the MoO2I adsorbate on Mo(111) was studied in rev-vdW-DF2 (remark: this method missed its lab check; a pose with a barely broken bond is lower; some starts fell apart, so it may be short-lived), where its Ead (negative = bound) equals -7.10 eV and its energy of formation from Mo(s), HI(g), H2O(g) and H2(g) equals -5.35 eV.
An O atom (bonded to 2 In and 2 Ga; to 2 In and 1 Ga without the defect; 3.41 Å from the defect) at interstitial H (charge -1; as a hydroxyl; nearest metals In at 2.5 Å, In at 2.5 Å, In at 2.5 Å, Ga at 2.9 Å and Ga at 3.1 Å) in a-In-Ga-O (cation ratio In:Ga = 1:2) was studied in DFT-r2SCAN (remark: not checked against measurements; a learned potential made the glass; metals trap two of the electrons, and in HSE06 such forms are almost never as stable as charge +1; includes a lasting rearrangement of the glass; without the cell's charged background, about 0.2 eV higher per unit of positive charge; with the core hole its sign may differ), where its initial-state O 1s core-level shift (CLS) from the mean O binding energy in the defect-free film equals -0.12 eV and its defect-induced initial-state shift in the O 1s binding energy of the same atom equals 0.61 eV.
An Al interstitial defect in Si (silicon) (charge +2, 1 unpaired electron, no free-carrier scattering, 1e20 defects/cm³) was studied in HSE06 (partly with r²SCAN force constants) + T-matrix and Boltzmann transport (remark: the same calculation in r2SCAN missed its lab check on dopants that give free carriers; leaves out scattering by the defect's spin or reorientation), where its lattice thermal conductivity reduction at room temperature equals 34 % and its increase in inverse thermal conductivity at room temperature equals 2.9 m K/kW.
SiH2OC(CF3)(CHC(CF3)(O))_ad → hfac_ad + SiH2_ad at the rhodium (100) surface (hfac: hexafluoroacetylacetonate) was studied in harmonic transition-state theory on r²SCAN+rVV10//rev-vdW-DF2 (remark: the same calculation in rev-vdW-DF2 missed its lab check on barriers; the saddle is mainly another motion than the bond's breaking; a reactant or product has no intact minimum; further bonds break past the saddle), where its log10(kf/s⁻¹) at 200 °C equals 12.5, its log10(kf/s⁻¹) at 300 °C equals 12.5 and its log10(kf/s⁻¹) at 400 °C equals 12.5.
A surface Mg atom (bonded to 3 O, and to Cl of the adsorbate; 0.4 Å above the adsorbate-free surface's top heavy atom) beside the adsorbed product of the step TiCl4 → TiCl3* + Cl* on clean (100) surface of MgO (coverage 0.71 per nm²) was studied in r²SCAN+rVV10 (remark: the product may have lower forms), where its minimum Mg–O bond length equals 2.01 angstrom, its max. Mg-O bond distance equals 2.14 angstrom and its Mg–Cl bond length to the adsorbate equals 2.30 angstrom.
A Mn-for-Zr substitution in m-zirconia (net spin 3 μB at charge 0 and 4 μB at charge -1) was studied in DFT-r2SCAN (remark: this method missed its lab check), where its (0/-) level relative to the valence band maximum equals 1.79 eV and its (0/-) level's depth below the conduction band minimum equals 2.37 eV.
The reaction BH3(g) + Cl* → BH2* + HCl(g) (exchange with a surface group; the two bonds swap partners) at a surface Ge atom on chlorine-covered germanium (111) surface (1.25 nm² cell) was studied in transition-state theory on HSE06-D3(BJ)//r²SCAN+rVV10 with a ωB97M-V cluster correction (remark: not checked against measurements), where its log10(rate/s⁻¹) per free site from the gas at 1 Torr, 300 °C equals -16.5, its log10(rate/s⁻¹) per free site from the gas at 1 Torr, 400 °C equals -13.7 and its log10(rate/s⁻¹) per free site from the gas at 1 Torr, 500 °C equals -11.6.
Within HSE06 ΔSCF on r²SCAN+rVV10 geometries, a surface Si atom (bonded to 3 N, and to As of the adsorbate; 0.3 Å below the adsorbate-free surface's top heavy atom) beside reacted AsH3 (split into AsH (on N and Si), H (on Si) and H (on N)) on pristine (0001) facet of β-phase Si3N4 (coverage 0.67 per nm²) (remark: its lab check passed, but had no case like this; the surface is metastable, as it has a lower form; other products may be lower) is found to have a Si 2p3/2 binding energy (referenced to the vacuum level of the adsorbate-free surface, calibrated to one measured line) of 106.64 eV and a ΔEB(Si 2p3/2) relative to the substrate line of -0.17 eV.
Within LDA + Kubo-Greenwood on PBEsol geometries, randomly placed Ga atoms on Al sites in CuAl2 (space group I4/mcm) (6.2 per 100 lattice sites, or 9% of the Al sites, atoms at rest, averaged over directions) (remark: the extrapolation to zero broadening is over 20% unsure; may be somewhat high, as the method gives the perfect crystal a resistivity too) is found to have a ρ_res of 2.0 uOhm cm and a residual electrical resistivity normalized by defect concentration of 0.32 μΩ cm per % of sites.
the second intermediate in the aqueous cleavage of the Si-O bond of Si(OH)2F-OSiH3 (a cluster model of SiO2) by HF (6 further explicit waters, etchant at 1 mol/L, associative path; at this point: adduct) was studied in ωB97M-V/SMD//B3LYP-D4, where its Wiberg bond index (WBI) for the Si-O bond to the departing group equals 0.37, its IAO partial charge of the central Si equals 1.97 e and its intrinsic atomic orbital (IAO) charge of the departing oxygen equals -0.88 e.
Within DFT-r2SCAN, the Y–Mg complex (Y(Ti)–Mg(Ti)) in anatase (titanium dioxide) (in its lowest form at each charge) (remark: the pair may not be bound; not checked against measurements) is found to have a lowest eigenvalue of the elastic dipole tensor in charge state -3, with the Fermi level at the VBM (positive for lattice expansion) of 17.9 eV, a second-largest principal value of the elastic dipole tensor Pij at q = -3 with the Fermi level at the valence band edge (positive sign for expansion) of 30.8 eV and a largest eigenvalue of the defect force-dipole tensor at charge -3, with the Fermi level at the valence band edge (positive when the defect expands the lattice) of 32.4 eV.
Within r²SCAN+rVV10, the Zn_n cluster (n = 2) adsorbed on a 1T-phase PtSe2 monolayer (lowest heaped or upright form) is found to have a smallest Zn-Zn separation within the cluster of 2.58 angstrom, a shortest interatomic distance to Se in the surface of 2.72 angstrom, a Q_Bader of the cluster of 0.43 e, a net spin magnetisation of the cluster by Hirshfeld partitioning of 0.0 μ_B and an E_adh, frozen free-cluster reference (positive = bound) of 0.62 eV.
Within PBEsol on r²SCAN+rVV10 geometries, a free-standing wurtzite (P6_3mc) ZnO(0001) slab with 6 cation layers (2×2 cell, with 3 × (OH⁻ added on the positive face and H⁺ added on the negative face) per 36 Å² cell) (remark: not checked against measurements; unsure, as the film's gap is nearly or fully closed in r2SCAN+rVV10; includes the effect of the field from its faces' net charge) is found to have a surface excess energy per unit area relative to the parent crystal and gaseous H2O at 0 K, averaged over both sides of 0.749 J/m^2 and an E_rel (refs. bulk P63mc WZ and free H2O, 0 K) of 140.9 meV per cation.
A C atom (in C4H10Ga; bonded to 2 H, C and Ga; one of 2 alike) of reacted GaEt3 (split into C4H10Ga (on Ge) and C2H5 (on Si)) on (100)-oriented Si0.5Ge0.5 with a bare surface (tilted dimers, p(2×2) superstructure) (coverage 0.82 per nm²) was studied in HSE06 ΔSCF on r²SCAN+rVV10 geometries (remark: its lab check passed, but had no case like this; one random arrangement of the alloy; other products may be lower), where its C 1s binding energy (referenced to the vacuum level of the adsorbate-free surface, calibrated to one measured line) equals 288.79 eV.
Within rev-vdW-DF2//r²SCAN+rVV10, aniline adsorbed on GaN(10-10), with one F on each top Ga and one H on each top N (coverage 1.01 per nm², intact) (remark: not checked against measurements) is found to have an energy of adsorption, negative when adsorption is favorable of -0.81 eV.
zinc blende GaN with Be on 12.5% of the cation sites and Si on 12.5% of the cation sites (stress-free, one quasi-random Ga36Be6Si6N48 cell) was studied in HSE06 on r²SCAN+rVV10 geometries (remark: not checked against measurements), where its energy relative to the wurtzite-type (B4) structure equals -13.6 meV per formula unit.
Within r²SCAN+rVV10//rev-vdW-DF2, MoCl5(ads) → MoCl4(ads) + Cl(ads) on Mo3Si(110) (Si termination, Mo precoverage 17.7 nm⁻²) (1.35 nm² cell) (remark: the same calculation in rev-vdW-DF2 missed its lab check on clean surfaces' barriers; an adsorbed state may be short-lived; it may split as it lands; a reactant or product has no intact minimum; further bonds break past the saddle) is found to have an intrinsic activation energy of the surface step, from the adsorbed reactant of 0.06 eV.
the insertion channel of the gas-phase SiF2 + SiH(CH3)3 reaction leading to CH3Si(CH3)2SiHF2 was studied in PBE0-D3(BJ)//ωB97X-D3(BJ), where its enthalpy of reaction at 298 K equals -137.8 kJ mol⁻¹.
an unsupported (100) nanosheet comprising 8 cationic layers of t-Hf0.5Zr0.5O2 (P42/nmc) (indexed on a 3.6 × 3.6 × 5.2 Å cell, Hf and Zr in alternate planes, with 1 × (O replaced by NH) on each face per 37 Å² cell) was studied in HSE06 on r²SCAN+rVV10 geometries (remark: not checked against measurements; it may have no barrier to the lower form; sensitive to the arrangement of H; only metastable; the k-mesh can miss a band edge), where its electron affinity from the bulk CBM, averaged over both surfaces equals 1.27 eV.
the reaction HfNI* + H* → HfN* + HI* on Hf/N-terminated HfN(100) was studied in optB88-vdW//rev-vdW-DF2 (remark: the same calculation in rev-vdW-DF2 missed its lab check; freeing the products takes more than this barrier; the path's real top is probably higher; only an estimate, as no saddle converged; a reactant or product has no intact minimum), where its activation energy relative to the separately adsorbed reactants equals 2.72 eV.
Within HSE06 on r²SCAN geometries, an O atom (bonded to 1 In, 2 Ga and 1 Zn; 2.42 Å from the defect) at an O vacancy (charge 0; the missing O was bonded to 1 In and 2 Ga; nearest metals Ga at 1.6 Å, Ga at 1.6 Å, In at 2.3 Å, Ga at 3.5 Å and Ga at 3.8 Å) in amorphous In-Ga-Zn oxide (In:Ga:Zn = 2:3:1) (remark: such values missed their lab check; a learned potential made the glass) is found to have a ¹⁷O quadrupolar coupling constant C_Q of 1.41 MHz.
Within RPBE on r²SCAN geometries, vacancy-mediated Ir diffusion in NbB2 (niobium diboride) (space group P6/mmm) (on Nb's site, paired with a vacancy of Nb) (remark: not checked against measurements) is found to have a solute–vacancy binding enthalpy at 0 K (positive when the pair is bound) of 0.20 eV.
gaseous YCp3 (name: tris(cyclopentadienyl)yttrium) was studied in G0W0@ωB97X-D3(BJ)//ωB97X-D3(BJ) (remark: not checked against measurements), where its ionization energy of occupied level 1, counted from the highest, degenerate levels grouped equals 7.3 eV, its ionization energy of occupied level 2, counted from the highest, degenerate levels grouped equals 8.6 eV, its ionization energy of occupied level 3, counted from the highest, degenerate levels grouped equals 9.0 eV, its ionization energy of occupied level 4, counted from the highest, degenerate levels grouped equals 12.6 eV, its ionization energy of occupied level 5, counted from the highest, degenerate levels grouped equals 12.7 eV and its ionization energy of occupied level 6, counted from the highest, degenerate levels grouped equals 13.1 eV.
A Ge interstitial defect in Cu2O (cuprous oxide) (space group Pn-3m) (in the lowest form on its migration path) was studied in DFT-r2SCAN (remark: a rival form or path lies close; not checked against measurements), where its lowest eigenvalue of the elastic dipole tensor in charge state +2, with the Fermi level at the VBM (positive for lattice expansion) equals 11.8 eV, its second-largest principal value of the elastic dipole tensor Pij at q = +2 with the Fermi level at the valence band edge (positive sign for expansion) equals 13.4 eV and its largest eigenvalue of the defect force-dipole tensor at charge +2, with the Fermi level at the valence band edge (positive when the defect expands the lattice) equals 15.6 eV.
Within LAK on r²SCAN geometries, an O atom (bonded to 2 Ga and 2 Zn; 3.57 Å from the defect) at an O vacancy holding one H (charge +1; as H on metal; the missing O was bonded to 2 Ga and 2 Zn; nearest metals Ga at 2.2 Å, Zn at 2.4 Å, Ga at 2.4 Å, Zn at 2.6 Å and Ga at 3.5 Å) in amorphous Ga-Zn oxide (Ga:Zn = 2:1) (remark: such values missed their lab check; a learned potential made the glass) is found to have a ¹⁷O quadrupolar coupling constant C_Q of -2.80 MHz.
Within B3LYP-D4/C-PCM with no outer waters, aqueous [Ca(C3H3O4)(H2O)6]⁺ (dodecahedral, singlet, ligand bound by 2 carboxyl O, protonated at carboxyl O; ligand, in any protonation state: malonate) is found to have an O–H bond length for the most positively charged H of 0.969 angstrom, a zero-point energy of 540.6 kJ mol⁻¹ and a Ca coordination number of 8.
Within DFT-r2SCAN, a Zn atom (bonded to 5 O; 3.57 Å from the defect) at interstitial H (charge -1; as H on metal; nearest metals In at 1.7 Å, Ga at 2.5 Å, Ga at 3.1 Å, Ga at 3.1 Å and In at 3.2 Å) in amorphous mixed oxide of indium, gallium and zinc in the atomic proportions 1:2:1 (remark: such values missed their lab check; a learned potential made the glass; usually not the lowest form at this charge; the sign means little, as η is near 1) is found to have a QCC C_Q for Zn-67 of -10.1 MHz and an electric field gradient asymmetry parameter of 0.95.
The reaction 1/2 Cl2(g) → Cl(surface) on initially bare Au(100), after adsorbing 17.8 Cl per nm² (1.34 nm² cell) was studied in rev-vdW-DF2//r²SCAN+rVV10 (remark: r2SCAN+rVV10 missed its lab check; a lower structure may exist; a rebuilt layer, which a real surface needn't reach), where its mean reaction energy between zero coverage and this coverage equals -0.69 eV and its mean energy of reaction for raising the coverage from 11.9 per nm² to this value equals -0.39 eV.
Within DFT-PBEsol, the band of the O-H stretch of OH bonded to Hf and O (one mode per cell) at the reacting site after the step O-HfCl3* + H2O2 → O-HfCl2(OOH)* + HCl (earlier: HfCl4 binds at O-H and loses Cl as HCl) on hydroxylated α-cristobalite SiO2(101) (single silanols, 4.9 OH/nm²) (1.6 nm² cell) (remark: the product may have lower forms) is found to have an average bond length for the stretching mode of 0.987 angstrom.
Within harmonic transition-state theory on r²SCAN+rVV10//rev-vdW-DF2, the reaction Ti(CH3)Cl3* + AlI2* → Ti(CH3)Cl2* + AlClI2* on Al-terminated Al3Ti(110) (remark: the same calculation in rev-vdW-DF2 missed its lab check on barriers; may include the slab's own magnetism) is found to have a 200 °C forward rate constant per site at unit coverages, log10(k/s⁻¹) of 8.7, a 300 °C forward rate constant per site at unit coverages, log10(k/s⁻¹) of 9.5, a 400 °C forward rate constant per site at unit coverages, log10(k/s⁻¹) of 10.0 and a log10 of the reverse rate coefficient in s⁻¹ per surface site at 300 °C, for unit coverages of the reacting species of 10.5.
Within DFT-r2SCAN, interstitial Mn diffusion in Ti2CN (space group I41/amd) (an ordered alloy) is found to have a Bader charge on Mn at the saddle point of 0.57 e, a magnetic moment of Mn at the transition state of 0.95 μ_B, a defect relaxation volume in the saddle-point configuration of 17.8 Å³, a shortest Mn-N interatomic distance at the saddle point of 1.82 angstrom, a shortest Mn-C interatomic distance at the saddle point of 1.86 angstrom and a shortest Mn-Ti interatomic distance at the saddle point of 2.01 angstrom.
Within RPBE//rev-vdW-DF2, the reaction Zr(CH2)* → Zr* + CH2* on Al-terminated D023-ZrAl3(110) (remark: this method puts whole depositions too far uphill) is found to have a reaction energy relative to isolated adsorbed species, without coadsorbate interactions of -0.09 eV.